{"compound": "MnPdO4", "space_group": "C2/m", "method": "r2SCAN+D3(BJ)", "average volume per atom [Å^3/atom]": 11.0}
{"compound": "PdTa2O6", "space_group": "P-42_1m", "method": "r²SCAN", "average volume per atom [Å^3/atom]": 12.1}